Crystal, Symmetry, Case, experiment, Theory, ΔEf [eV atom⁻¹]
Mo4SiP3, P-6m2, -, -, r2SCAN meta-GGA, -0.60
NiNaRbAs2, Cmcm, -, -, r2SCAN meta-GGA, -0.51
vacancy-ordered double perovskite HfRb2I6, -, -, -, r²SCAN+rVV10, -1.38
Mg2ZnS3, P-3m1, -, -, r²SCAN+rVV10, -1.35
CdHgSrF6, P-62c, -, -, r²SCAN+rVV10, -2.82
ZrP2S6, P4_2/m, -, -, r²SCAN+D4, -0.80
AlScF6, Fm-3m, -, -, HSE06 hybrid DFT, -3.97
Al2W7, I4/mmm, no spin, -, r2SCAN meta-GGA, 0.10
AlCaKF6, P4_2/mmc, -, -, DFT (PBE), -3.52
Al4Ni2Co, P4/mmm, -, -, r2SCAN meta-GGA, -0.50
Sn3Ni2Sr12, I4/mmm, -, -, r2SCAN meta-GGA, -0.31
V2MoO8, P1, -, -, r²SCAN+rVV10, -2.29
Bi4InBa2Na, Cm, -, -, r2SCAN meta-GGA, -0.73
Sn2BiAgSe4, Cm, -, -, HSEsol, -0.35
OsNiO4, Cmcm, -, -, r2SCAN meta-GGA, -0.99
Mo4Pr2O15, P-1, -, -, r²SCAN+rVV10, -2.59
HfCu3LiS4, P-43m, -, -, HSE06 hybrid DFT, -0.98
TiLaTlO4, P4/nmm, -, -, HSE06 hybrid DFT, -2.82
HfCuKSe3, Cmcm, -, -, r²SCAN+rVV10, -1.29
TaMnPt2Sn2, P-4m2, -, -, r2SCAN meta-GGA, -0.56
RhSi, Pm-3m, -, RhSi (P213): formation enthalpy -122.17 kJ/mol, r2SCAN meta-GGA, -0.51
MoWS3, R3m, -, -, r²SCAN+rVV10, -0.55
La3CO2I3, C2/m, -, -, r²SCAN+rVV10, -2.38
InPt5As, P4/mmm, -, -, DFT (PBE), -0.33
ZrPd3Cd2, P-3m1, -, -, r2SCAN meta-GGA, -0.53
V3Si4O10F2, C2/m, -, -, r²SCAN+rVV10, -2.91
CdCl2-type CdBr2, -, -, formation enthalpy -316 kJ/mol (298 K), r²SCAN+rVV10, -1.05
K2FeIO6, P-31c, -, -, r2SCAN meta-GGA, -1.23
SbSI, I-4, -, SbSI (phase not stated): formation enthalpy -25.4 kcal/mol (vapour pressure measurement), r2SCAN meta-GGA, -0.33
MoO3, P6_3, -, "MoO3 (phase not stated): formation enthalpy -745.6 kJ/mol (298 K, nonstoichiometric compound)", HSE06 hybrid DFT, -1.80
Al6ZnTi3, Cmmm, -, -, r2SCAN meta-GGA, -0.45
Rb2NaCoH6, Fm-3m, -, -, DFT (PBE), -0.18